Calculations on MgZn5Y4Mn2 (I4mm) with DFT (PBEsol) yield a V/N of 19.5 A^3/atom.
With r2SCAN meta-GGA, we obtain for MoTa5 (#123) a V/N of 17.6 A^3/atom.